First-principles data

With HISS, we obtain for Al3Cu3SeS5 (space group #157) (using the Sc3Cu3SeS5 cell parameters) a calculated bandgap of 2.4 eV.
Calculations on Sc2InO (space group #166) with r2SCAN yield an E_form of -1.8 eV atom⁻¹.
With PET-OMAD-S (machine-learned potential), we obtain for ScTi3Bi2P2 (space group P-3m1) (P3m1 order with 2% unlike pairs) a bulk modulus B0 of 99 GPa.
With PBEsol, we obtain for SrCrO2 (space group #123) (remark: not the ground state) an elastic modulus C12 of 138.6 GPa, an elastic modulus C13 of 70.06 GPa, an elastic modulus C33 of 131.7 GPa, an elastic modulus C44 of 68.03 GPa, a maximum site-projected spin moment of 2.519 μ_B and a Poisson's ratio (Voigt–Reuss–Hill average) of 0.263.
Calculations on InAl3As3Bi (space group #38) with PBEsol+D3 (remark: doubtful: it includes the strain energy of another functional's geometry) yield an E_form of -0.2 eV atom⁻¹.
Calculations on Cd2Hg2Te3S (space group #1) (-1% [001] uniaxial strain) with HSE06 yield a calculated bandgap of 0.7 eV.
With r²SCAN+D3(BJ), we obtain for PdPbS4 (space group P2/m) a density of states N(E) averaged over approximately EF ± 0.2 eV of 0.315 states/eV per atom.
With GW (G0W0@r²SCAN), we obtain for C10H8N2S2 (space group #14) (under 1 GPa pressure) a calculated bandgap of 4.6 eV.
Calculations on PdZn4 (space group #71) with r²SCAN+SOC (remark: doubtful: it includes the strain energy of another functional's geometry) yield an E_form of -0.2 eV atom⁻¹.
Calculations on stannite Cu2HgSnSe4 (space group I-42m) with HSE06 yield a calculated smallest valence-to-conduction band gap at the same k-point of 0.321 eV. Experimentally, Cu2HgSnSe4 (I-42m) has a band gap of 0.17 eV (stannite, 300 K, direct).
Calculations on Cu2Ga2STe3 (space group P1) (P1 order with 50% unlike pairs) with MACE-MPA-0 (machine-learned potential) yield a ΔE vs. C2 order of 0.000 meV per atom.
With vdW-DF-cx, we obtain for Ca4BiTe2Br (space group P2) (remark: doubtful: it includes the strain energy of another functional's geometry) a ΔE vs. I4/mmm order of 8.301 meV per atom.